First-principles data

| compound | symmetry | case | method | minimum optical phonon frequency ω$_{min}$ at the Γ point (imaginary modes negative) [cm^-1] |
|---|---|---|---|---|
| tetragonal CaPdAl$_6$ | P4/mmm, #123 | (001)-plane biaxial strain: -1.6% | MACE-MPA-0 (machine-learned potential) | 94.47 |